[r2SCAN-D4/SMD//B3LYP-D4] the aqueous cleavage of the Si-N bond of Si(OSiH3)(NH2)2-NHSiH3 (a cluster model of silicon oxynitride) by OH⁻ with N(CH3)4⁺, 3 further explicit waters, etchant at 1 mol/L, its parts already together, associative path (remark: this method missed its lab check; the change with temperature is unreliable; probably overstates the barrier, as another protonated group would leave first; ωB97M-V's Si-N barriers are far below those from measured etch rates): log10 of the Eyring rate per bond in s⁻¹ (80 °C, 1 mol/L of preassociated etchant) = 3.6
[RPBE on r2SCAN+rVV10 geometries] a shorted capacitor of polar (Pca21) HfO2 (001) between W(110) electrodes, 8 cation planes thick, bcc W strained to fit the film, abrupt single-domain model, polarization counted from cubic fluorite, with 1/2 O added and 1/2 H added for each outermost cation at its top interface, polarized away from the top interface (remark: not checked against measurements): out-of-plane electric field in the film (negative if it opposes the polarization) = 1.8 MV/cm
[LAK with a full core hole on r2SCAN geometries] amorphous Ga-Zn-O with Ga:Zn = 5:1, O atom (neighbours Ga at 1.84 Å (which has 4 O), Ga at 1.87 Å (4 O), Ga at 1.88 Å (5 O); 1.93 Å from the defect) at an O vacancy (charge +2; the missing O was bonded to 3 Ga; nearest metals Ga at 2.0 Å, Ga at 2.1 Å, Ga at 2.7 Å, Ga at 2.9 Å and Ga at 3.3 Å) (remark: such values missed their lab check; a learned potential made the glass; includes a lasting rearrangement of the glass): shift of the onset of the O K-edge absorption (relative to the same atom without the defect) = 0.48 eV, shift of the centroid of the O K-edge absorption (relative to the same atom without the defect) = -0.13 eV
[r2SCAN on HSE06 geometries] rutile SnO₂ (space group P4₂/mnm, No. 136), Ni replacing Sn (Ni_Sn), charge -1, spin 3/2, about D2h symmetry, nucleus: O with 1 Ni at 2.03 Å and 2 Sn at 2.03 to 2.04 Å, 2.03 Å from the atom with the most spin, mean of 4 alike (remark: the ground state is unsure): quadrupole coupling eQVzz/h of ¹⁷O = 6.01 MHz, net spin on the atom (in its Voronoi cell) = 0.127 electrons
[rev-vdW-DF2] clean monoclinic ZrO₂(001), ordered monolayer of the thiol C8H18S (R-SH → RS* + H*, R = octyl, H* on a surface anion), molecular coverage 2.48 nm⁻², 2 per periodic cell (remark: this kind of calculation missed its lab check; such changes were mostly too negative; the surface may rebuild to a lower form; includes a rearrangement of the surface): change in work function on coating (the step in the vacuum level, with no band bending) = -0.68 eV
[a mean-field microkinetic model on rev-vdW-DF2 (worse than guessing on published processes)] CpNi(allyl)/SiH₂I₂ thermal ALD process for NiSi₂ on Si-terminated NiSi₂(111), doses: 10 Pa for 2 s then 100 Pa for 10 s, with 5 s purges (remark: this model missed its lab check; growth from the precursor alone may be false; the model has no sink for the precursor's carbon, so any that stays limits growth; some by-products' volatility is assumed; no growth of NiSi2, with solid C favoured; that may be false, as this functional puts deposition too far uphill): net Ni growth per cycle (200 °C) = 0.041 atoms/nm², net Si growth per cycle (200 °C) = 0.019 atoms/nm²
[HSE06 ΔSCF on r2SCAN geometries] amorphous oxide with a metal composition of In:Ga:Zn = 1:4:1, O atom (neighbours Ga at 1.85 Å (which has 5 O), Ga at 2.00 Å (6 O), In at 2.13 Å (6 O); 2.84 Å from the defect) at interstitial H (charge -1; as H on metal; nearest metals Ga at 1.5 Å, Ga at 2.6 Å, Ga at 2.6 Å, In at 2.9 Å and Zn at 3.2 Å) (remark: not checked against measurements; a learned potential made the glass; usually not the lowest form at this charge; includes a lasting rearrangement of the glass; without the cell's charged background, about 0.2 eV higher per unit of positive charge): core-level O 1s binding-energy shift (relative to its element's mean in the defect-free film) = -0.43 eV
[hybrid DFT (HSE06)] amorphous Al₂O₃ film on amorphous InGa₃Zn₂O₈, O atom (bonded to 1 N at 1.26 Å and 1 Al at 1.94 Å with an angle of 122°; bonded to the added N; 5.4 Å into the amorphous Al2O3 from the other interface) at an O vacancy with added N (charge +5; 5.0 Å into the amorphous Al2O3 from the interface) in a stack (remark: one small model of the interface; includes a wider rearrangement of the stack; atoms move off their sites): intrinsic-atomic-orbital (IAO) charge of O (ground state) = -0.38 e
[r2SCAN+rVV10//rev-vdW-DF2] MoO2Br2 adsorbed on Si-terminated tetragonal MoSi2(112) precovered with 7.3 H per nm², 1.24 nm² cell (remark: the same calculation in rev-vdW-DF2 missed its lab check on clean surfaces; the surface itself rearranges; the layer rearranges into a higher form than its reference, and a lower one may exist; an adsorbed state may be short-lived): change in adsorption energy from the clean surface (positive if weaker) = -0.06 eV
[DFT (r2SCAN)] RuAl (space group Pm-3m, No. 221), vacancy-assisted Mo migration, starting from an Mo_Ru–V_Ru pair, whose minimum-energy arrangement puts Mo on the Al sublattice: Bader charge of Mo (at the transition state) = 0.50 e, magnetic moment of Mo (at the transition state) = 0 μB, relaxation volume (at the transition state) = 9.7 Å³, shortest Mo-Ru distance (at the transition state) = 2.35 Å, shortest Mo-Al distance (at the transition state) = 2.77 Å
[r2SCAN-D4/SMD//B3LYP-D4] attack of F⁻(aq) that cleaves the Ge–O linkage in GeF₃–OSi(OH)₃ (a molecular model of germanium silicate), 3 additional explicit water molecules, 1 M etchant, associative mechanism (remark: this method missed its lab check; no saddle was found, so a constrained structure stands in for it; in ωB97M-V/SMD it lies below a neighboring minimum, so is no barrier from that side): Gibbs energy of the first transition state relative to the separated reactants (Ge-F forms, 25 °C) = -1.1 kJ/mol
[r2SCAN on HSE06 geometries] cubic InP (space group F-43m, No. 216), complex formed by O replacing P and O replacing P (O_P–O_P), charge +1, spin 1/2, about Cs symmetry, nucleus: P with 4 In at 2.55 to 2.62 Å, 2.62 Å from the atom with the most spin, mean of 2 alike (remark: this charge is never the stable one; the isotropic part lacks core polarization): isotropic ³¹P hyperfine coupling a = 166 MHz, axial ³¹P hyperfine coupling b (A∥ = a + 2b) = 36.2 MHz